Simulation summary

Si(100) 2×1 with both atoms of every dimer bearing one H, etch step (*Si)SiF3 + H2O(g) → *SiH + SiF3(OH)(g) (H2O breaking the last Si-Si back bond; once the site has reacted with 2 HF), in-plane supercell area: 1.18 nm2; r2SCAN+rVV10; Si-O separation at the saddle point (bond formed in the reaction) 1.75 angstrom; Si-H separation at the saddle point (bond formed in the reaction) 2.05 angstrom; r(O-H) at the TS, bond broken 1.08 angstrom; Si-Si distance at the transition state, a bond that the reaction breaks 2.90 angstrom; lower bound on the imaginary frequency of the transition state 673 cm-1
a-SiO2 with 4.1 OH/nm², etch step (*O)3Si(OH) + H2O(g) → (*O)2Si(OH)2 + *OH (H2O breaking the Si-O back bond), one Si at the site coordinated before the step to O at 1.60, 1.63, 1.64 and 1.64 Å, 1.45 nm² simulation cell; r2SCAN+rVV10 (remark: one patch of a glass that a learned potential made; one site of one small amorphous model; the surface is metastable, as it has a lower form); Si-O separation at the saddle point (bond formed in the reaction) 1.81 angstrom; O-H separation at the saddle point (bond formed in the reaction) 1.33 angstrom; r(O-H) at the TS, bond broken 1.11 angstrom; r(Si-O) at the TS, bond broken 2.08 angstrom; lower bound on the imaginary frequency of the transition state 608 cm-1